Simulation summary

tetragonal Sc3Ni2Ga (P4/mmm) by BEEF-vdW → calculated band gap 0.00 eV
ZnCd2Al2Te6 (P1) by optB86b-vdW → calculated band gap 1.34 eV